With r²SCAN+rVV10, we obtain for a (112̄) slab of Cd₄TlBiAs₄ (P2/m) a surface energy of 0.53 J/m2. Calculations on a (112̄8) slab of La₂Be₂GeSi (P6₃mc) with DFT (PBEsol) yield a surface energy of 1.40 J/m2.